formula, space group, method, remark, ΔE_mix vs. Fm-3m PbF2 and Fm-3m HgF2 [meV/atom]
F8 Hg3 Pb1, Pm-3m, DFT-LDA, doubtful: the cell and its end members may not have kept one structure, -11.83